Simulation summary

D03 W3Ta(110)
functional: r2SCAN
work function Φ: 4.78 eV

W9Nb(10-17) (space group No. 166)
functional: r2SCAN
work function Φ: 4.52 eV